Computed values

- LaZnAl (P4/nmm), Y substituting for La, 25% Y: PBEsol density of states within about 0.4 eV of the Fermi level 0.812 states/eV per atom
- Cu5Pd3 (Cmmm), neutral copper vacancy (site 3 of 3), periodic cell with 32 atoms: PBEsol density of states within about 0.4 eV of the Fermi level 0.603 states/eV per atom
- Fe2B2O5 (P-1), neutral oxygen vacancy (site 2 of 5), periodic cell with 36 atoms: LDA density of states within about 0.4 eV of the Fermi level 0.337 states/eV per atom, spin polarisation near the Fermi level -84.85 %, net spin moment of the cell 31.77 μB, largest spin moment on one atom 3.666 μB
- Al2In2NAs3 (Amm2), neutral antisite aluminum on the arsenic sublattice (site 1 of 2), periodic cell with 32 atoms: LDA density of states within about 0.4 eV of the Fermi level 0.189 states/eV per atom
- VCs2Cl4Br2 (I4/mmm), substitutional strontium on the cesium site, sublattice concentration 1/8: r2SCAN+D3(BJ) density of states within about 0.4 eV of the Fermi level 0.223 states/eV per atom, spin polarisation near the Fermi level 99.81 %, net spin moment of the cell 5 μB, largest spin moment on one atom 1.425 μB
- TaTiN (P3m1), substitutional phosphorus on the nitrogen site, sublattice concentration 1/9: HSE12s+SOC density of states within about 0.4 eV of the Fermi level 0.224 states/eV per atom
- Tl2AgPdCl6 (Fm-3m), neutral antisite thallium on the silver sublattice, periodic cell with 40 atoms: MGGAC density of states within about 0.4 eV of the Fermi level 0.248 states/eV per atom
- RuCuAl4 (I4/mmm), neutral Al-on-Ru antisite, 24-atom cell: OFR2 density of states within about 0.4 eV of the Fermi level 0.388 states/eV per atom
- Ga2Zn2Cu7 (Imm2): r2SCAN+rVV10 density of states within about 0.4 eV of the Fermi level 0.258 states/eV per atom
- Zn2Rh2Sr (I4/mmm), neutral antisite zinc on the rhodium sublattice (4-fold site), periodic cell with 30 atoms: r²SCAN density of states within about 0.4 eV of the Fermi level 0.453 states/eV per atom
- WPd7 (I4/mmm), Pt substituting for Pd (next to 8 Pd and 4 W), 1 in 28: PBEsol (remark: doubtful: it relaxed to a cell whose proportions differ from the given one's by over 8%) density of states within about 0.4 eV of the Fermi level 0.855 states/eV per atom
- Hf5PtZn4 (P4/mmm), Hg substituting for Zn (next to 8 Hf, 1 Pt and 5 Zn), 1 in 16: HISS density of states within about 0.4 eV of the Fermi level 0.396 states/eV per atom
- FePd3 (P63/mmc), Cu substituting for Fe, 1 in 6: HSE06 density of states within about 0.4 eV of the Fermi level 0.438 states/eV per atom, spin polarisation near the Fermi level -45.07 %, net spin moment of the cell 22.02 μB, largest spin moment on one atom 3.859 μB
- Mg6In2N (Fm-3m), neutral In-on-N antisite, 72-atom cell: LDA density of states within about 0.4 eV of the Fermi level 0.372 states/eV per atom
- Ni3Cu2Ga (Cmmm), neutral Ga-on-Cu antisite, 36-atom cell: r2SCAN+rVV10 density of states within about 0.4 eV of the Fermi level 0.557 states/eV per atom
- In2PdIrBa (Cmme): HSE06 density of states within about 0.4 eV of the Fermi level 0.459 states/eV per atom
- Sn4GeSi3 (R3m), substitutional aluminum on the tin site (site 1 of 4), sublattice concentration 1/16: rMS-RPBEl density of states within about 0.4 eV of the Fermi level 0.172 states/eV per atom
- AlGaCu4TiSc (P4/mmm), neutral antisite gallium on the aluminum sublattice, periodic cell with 32 atoms: PBEsol density of states within about 0.4 eV of the Fermi level 0.315 states/eV per atom
- Pu2Ir3Rh3B4 (P6/mmm), Y substituting for Pu (next to 6 B, 2 Pu and 12 Rh), 1 in 4: HSE06 density of states within about 0.4 eV of the Fermi level 0.482 states/eV per atom, spin polarisation near the Fermi level 45.37 %, net spin moment of the cell 13.74 μB, largest spin moment on one atom 4.928 μB
- Sn3Si8C3 (Cm), substitutional gallium on the tin site (site 2 of 3), sublattice concentration 1/9: MS-PBEl (remark: doubtful: the cells may differ in a second way, such as a distortion that only some of them made, so their differences needn't come from the stated change) density of states within about 0.4 eV of the Fermi level 0.178 states/eV per atom
- BiYSe (P4/nmm), substitutional sulfur on the selenium site, 12.5% S substitution: PBEsol (remark: doubtful: the k-mesh, or the interpolation on it, may be too coarse) density of states within about 0.4 eV of the Fermi level 0.162 states/eV per atom
- 1T-TaS2 (P-3m1), substitutional zirconium on the tantalum site, 25% Zr substitution: rev-vdW-DF2 density of states within about 0.4 eV of the Fermi level 0.445 states/eV per atom
- beta-AlCo, substitutional iridium on the aluminum site, sublattice concentration 1/16: mBEEF density of states within about 0.4 eV of the Fermi level 0.592 states/eV per atom
- BaPd2P (I41/amd), neutral C interstitial, 32-atom cell: PBEsol density of states within about 0.4 eV of the Fermi level 0.335 states/eV per atom